Simulation summary

formula	system	method	remark	result
CF4/α-Al2O3(0001) (clean surface)	non-dissociative adsorption, θ = 0.73 nm⁻²	rev-vdW-DF2//r2SCAN+rVV10	not checked against measurements	E_slab+ads − E_slab − E_ads,free -0.31 eV
InCl3/Ge(100)-p(2×2), clean surface with buckled dimers	non-dissociative adsorption, θ = 0.78 nm⁻²	RPBE-D3//r2SCAN+rVV10	the same calculation in r2SCAN+rVV10 missed its lab check; partly dissociated, with a bond stretched by over 18%; counts from the monomer, though the vapour can be largely dimers; at best metastable, as a reacted form is lower in r2SCAN+rVV10	E_slab+ads − E_slab − E_ads,free -2.24 eV
H2S adsorbed on β-Si3N4(0001) with 6.0 Si-H and 6.0 NH per nm²	coverage 0.67 per nm², intact	ωB97M-V//r2SCAN+rVV10	not checked against measurements	E_slab+ads − E_slab − E_ads,free -0.29 eV
acetic acid adsorbed on TiN(111), with a full layer of O in the places of the next N	non-dissociative adsorption, θ = 1.08 nm⁻²	rev-vdW-DF2	not checked against measurements; an idealized termination; at best metastable, as a reacted form is lower in r2SCAN+rVV10; a bond of the surface opens	E_slab+ads − E_slab − E_ads,free -0.71 eV
CHF3/m-ZrO2(-111) (clean surface)	non-dissociative adsorption, θ = 0.75 nm⁻²	HSE06-D3//r2SCAN+rVV10	not checked against measurements	E_slab+ads − E_slab − E_ads,free -0.60 eV
SiBr2(CH3)2 adsorbed on the W(110) surface	-	rev-vdW-DF2	this method missed its lab check	chemisorption or physisorption energy (negative if bound) -0.90 eV; ΔEf [CH4(g)/SiH4(g)/HBr(g)/H2(g) reference] -2.26 eV
HfCp(NMe2)3 adsorbed on α-cristobalite SiO2(101) with 4.9 single silanols per nm²	non-dissociative adsorption, θ = 0.61 nm⁻²	rev-vdW-DF2//r2SCAN+rVV10	the same calculation in r2SCAN+rVV10 missed its lab check	E_slab+ads − E_slab − E_ads,free -1.00 eV
SiF2 on clean Co(0001)	non-dissociative adsorption, θ = 1.19 nm⁻²	vdW-DF2	the same calculation in r2SCAN+rVV10 missed its lab check	E_slab+ads − E_slab − E_ads,free -1.54 eV